First-principles data

At the r2SCAN+rVV10 level, one HCl molecule in Si$_{36}$O$_{75}$H$_{6}$ model of amorphous SiO$_{2}$ with a 1:6 OH-to-Si ratio (at one cell's lowest site, centred 3.1 Å from the nearest atom of the undisturbed glass, closest contact H to O 1.87 Å, at rest) (remark: the glass is a bond-switching model) shows a total Bader charge of the molecule of 0.00 e, a bond length of the molecule of 1.295 angstrom, a maximum atomic displacement of the glass of 0.06 angstrom and a deformation energy of the glass of 0.03 eV. According to r2SCAN+rVV10, the etch step (*Si)GeCl3 + Cl(g) → *Si• + GeCl4(g) (Cl• breaking the last Ge-Si back bond, from the Ge side; once the site has reacted with 2 Cl2; Ge in place of the reacting Si atom) on Cl-terminated Si(100)-(2×1), one Cl per dimer atom (1.18 nm² cell) (remark: includes the strain of a crowded layer) has a zero-point vibrational energy correction to the barrier from the adsorbed state of -0.01 eV. According to r2SCAN, a Si vacancy near the interface of SiO2 on 4H-SiC(11-20) (2.3 Å into the 4H-SiC from interface 1) (remark: one site in one model; the defect moves or rebonds away from this site; the same calculation in HSE06 missed its lab check) has a Fermi level above the 4H-SiC VBM at which charge states +2 and +1 have equal formation energy of 0.74 eV and a Fermi level above the 4H-SiC VBM at which charge states -1 and -2 have equal formation energy of 2.23 eV. According to r2SCAN, $\mathrm{Cl_{O}}$ in ζ-Nb$_{2}$O$_{5}$ (on the 8f site with 2 Nb neighbours at a mean 1.94 Å) has a d$_{min}$(Cl–Nb), q = 0 of 2.36 angstrom and a Δr(Cl) from the lattice site, q = 0 of 0.51 angstrom. At the optB88-vdW//rev-vdW-DF2 level, an adlayer of acac on Sc/Si-terminated ScSi(010) (axes c < a < b) (1.6 nm² cell, acac: acetylacetonate) (remark: not checked against measurements; the program warned about an electronic state) shows an average formation energy per adsorbate at a coverage of 3.8 nm⁻², relative to gas-phase CH$_{4}$, H$_{2}$O and H$_{2}$ of 2.19 eV. According to PBEsol on HSE06 geometries, a nearest-neighbor $\mathrm{V_{As}}$–$\mathrm{V_{Ga}}$ pair in zinc blende GaAs in F$\bar{4}$3m (charge +1, spin 1/2, about Cs symmetry, nucleus: As with 3 Ga at 2.41 to 2.44 Å, 3.63 Å from the atom with the most spin, mean of 2 alike) (remark: sensitive to the k-mesh) has a quadrupole coupling constant e²qQ/h of ⁷⁵As of -47.5 MHz and a Voronoi spin population of the atom of 0.051 electrons. According to LC-ωPBE-D3(BJ)/SMD//B3LYP-D4, the aqueous cleavage of the Si-N bond of Si(NH2)3-NHSiH3 (a cluster model of silicon nitride) by water (helped by acetic acid) (3 further explicit waters, etchant at 1 mol/L, associative path) (remark: this method missed its lab check) has a Gibbs free energy of the fourth transition state (Si-N bond cleavage) relative to the separated reactants at 25 °C of -6.9 kJ mol⁻¹ and a Gibbs free energy change from the separated reactants to the product complex at 25 °C of -106.8 kJ mol⁻¹. According to r2SCAN, Co substituting for Si at the Σ5 (310)[001] symmetric tilt grain boundary in fluorite CoSi2 (substituting for Si 0.2 Å from the boundary plane, one antisite atom per 0.89 nm²) (remark: not checked against measurements) has an E$_{seg}$ relative to a substitutional site in bulk CoSi$_{2}$ (negative if bound) of -0.55 eV. At the r2SCAN level, a vacancy of C in 3C-SiC in F-43m (in its lowest form at each charge) (remark: not checked against measurements) shows a relaxation volume in charge state 0 of -1.8 Å³, a min. slope of formation energy vs. (001) biaxial tensile strain across orientational variants of the defect, charge 0 of -86 meV/%, a max. slope of formation energy vs. (001) biaxial tensile strain across orientational variants of the defect, charge 0 of 278 meV/%, a dE_f/dε for uniaxial stress ∥ [110] (ε > 0 in tension, q = 0, min. over orientations) of -46 meV/% and a highest slope of formation energy vs. tensile strain among defect orientations, uniaxial stress along [110], charge 0 of 147 meV/%. At the HSE06 level, hexagonal Mg$_{2}$Ni (r2SCAN structure) shows a resistivity–mean free path product for transport along a, constant-λ approximation of 15.9 ×10⁻¹⁶ Ω m², a product of bulk resistivity and electron mean free path for current along c, with constant mean free path of 11.0 ×10⁻¹⁶ Ω m² and a ρ$_{0λ}$ from the directionally averaged conductivity in the constant-mean-free-path approximation of 13.8 ×10⁻¹⁶ Ω m². According to ωB97X-D3(BJ), gaseous Ru(OMe) (name: methoxoruthenium) has a Hirshfeld charge on Ru of 0.29 e, a Hirshfeld partial charge on the methoxido ligand of -0.29 e, a Hirshfeld spin population on the Ru atom of 2.81 and a methoxido ligand spin population from Hirshfeld analysis of 0.19. At the HSE06 level, the +2 charge state of a peroxide created by self-trapping of holes in a-In-Zn-O (In-to-Zn ratio of 5 to 1) (on atoms within a few Å of an O site at the top of the valence band, originally bonded to Zn at 1.87 Å, Zn at 1.88 Å, In at 2.07 Å) (remark: a learned potential made the glass; not checked against measurements, and a related check on crystals missed; one site in one model) shows a (2+/0) CTL below the CBM of 1.10 eV and a (2+/0) CTL above the VBM of 0.81 eV. According to r2SCAN ΔSCF, an In atom (neighbours O at 2.06, 2.07, 2.13, 2.16 and 2.26 Å; nearest metal Ga at 2.92 Å; 2.65 Å from the defect) at interstitial H (charge +1; as a hydroxyl; nearest metals In at 2.5 Å, In at 2.7 Å, Ga at 2.7 Å, In at 2.8 Å and In at 2.9 Å) in amorphous In-Ga-Zn-O (In:Ga:Zn = 10:1:1) (remark: not checked against measurements; a learned potential made the glass; includes a lasting rearrangement of the glass; without the cell's charged background, about 0.2 eV higher per unit of positive charge) has a XPS chemical shift ΔE$_{b}$ of the In 3d level relative to its mean in the defect-free film of 0.28 eV. According to r2SCAN, a free-standing 0.77 nm diameter [100] nanowire of NiSi in Pnma (20 atoms per repeat, as Ni10Si10) (remark: partly reconstructed from the ideal cut) has an average change in bond distances from the unrelaxed bulk cut to the optimized geometry of 0.3 % and a largest center-to-center distance between atoms across the nanowire of 6.7 angstrom. At the PBEsol level, RhSn$_{4}$ in I4$_{1}$/acd (r2SCAN structure) shows a Fermi velocity averaged over the Fermi surface of 6.39 ×10⁵ m/s. According to r2SCAN, an O atom (neighbours Zn at 1.96 Å (which has 4 O), Zn at 1.97 Å (4 O), In at 2.21 Å (6 O), Zn at 2.27 Å (5 O); 2.59 Å from the defect) at interstitial H (charge -1; as H on metal; nearest metals Ga at 1.6 Å, Zn at 2.1 Å, In at 3.1 Å, Zn at 3.2 Å and In at 3.3 Å) in amorphous In-Ga-Zn-O (In:Ga:Zn = 3:1:2) (remark: not checked against measurements; a learned potential made the glass; usually not the lowest form at this charge; includes a lasting rearrangement of the glass; without the cell's charged background, about 0.2 eV higher per unit of positive charge; with the core hole its sign may differ) has an initial-state O 1s binding energy relative to the average for oxygen in the defect-free film of -0.46 eV and an initial-state contribution to the O 1s binding energy shift, referenced to the same atom with no defect present of -0.81 eV.